Calculated properties

| Compound | Space group | Functional | Volume [Å³ per atom] |
|---|---|---|---|
| K₃AuSO₄ | P4̄3m | r2SCAN+rVV10 | 21.9 |